Simulation summary

## CoCu [P4/nmm], at 10 GPa
PET-OMat-S (machine-learned potential) results
average volume per atom: 10.7 Å³ per atom

## Zr2MnZn [P4/mmm], at 7.5 GPa
r²SCAN results
lattice parameter a: 4.478 angstrom
lattice parameter c: 3.252 angstrom
volumetric mass density: 7.711 g/cc
mean nearest-neighbour (NN) spacing: 2.767 angstrom
shortest Zr nearest-neighbour distance: 2.767 angstrom
longest Zr–neighbour distance in the first coordination sphere: 2.767 angstrom

## beta-GaSe [P63/mmc], +1% uniaxial strain along [11-20]
HSE06+D3 results
average Poisson strain: -0.345 %

## Sc₃Rh₂Pt [P4/mmm], -2% biaxial strain in the (001) plane
r²SCAN results
remark: doubtful: the k-mesh, or the interpolation on it, may be too coarse
electronic density of states near the Fermi level (within about 0.2 eV): 0.373 states/eV per atom
strain energy: 11.21 meV per atom
average in-plane stress (tensile positive): -4.989 GPa

## PdCdIn₄ [P4/mmm]
GGA-PBEsol results
softest optical mode frequency at q = 0 (negative if unstable): 62.99 cm-1

## CsGaCdCl₆ [P312]
MACE-MPA-0 (machine-learned potential) results
B0: 15 GPa

## LiLuO2 [I41/amd], +1.5% biaxial strain in the (110) plane, other dimensions held
AM05 results
CBM effective mass: 0.41 m₀

## La₂CoSiGe [Cm]
r²SCAN results
average volume per atom: 22.8 Å³ per atom

## MgCoAl₄O₈ [F-43m]
HSE06 results
CBM effective mass: 3.51 m₀

## Ni₃CuAl₂ [P3m1], -1.2% biaxial strain in the (11-20) plane
HSE06 results
average volume per atom: 11.9 Å³ per atom

## LaNiSb [P63/mmc]
LDA results
electronic density of states near the Fermi level (within about 0.4 eV): 0.619 states/eV per atom

## Ba₂SnTiO₆ [Fm-3m]
SCAN results
average volume per atom: 13.4 Å³ per atom

## SnGeSSe [Pm], +2.25% shear strain between [100] and [001]
rev-vdW-DF2 results
CBM effective mass: 0.25 m₀

## PtHg7 [Fm-3m]
MACE-MPA-0 (machine-learned potential) results
remark: without LO-TO splitting
highest Γ-point phonon frequency: 92 cm-1

## V₆NiP [P-3]
HSE06 results
electronic density of states near the Fermi level (within about 0.4 eV): 0.720 states/eV per atom

## Cd₂TaN₃ [C2/m]
HSE06 results
remark: doubtful
CBM effective mass: 0.81 m₀